Calculated properties

In-site Mg near the a-HfO2/a-In2O3 interface, distance from interface 1 into the amorphous In2O3: 3.0 Å; HISS (remark: one site in one model; a metastable level in HSE06; the same calculation in HSE06 missed its lab check); E(0/-1) − EV, with EV of amorphous In2O3: 1.11 eV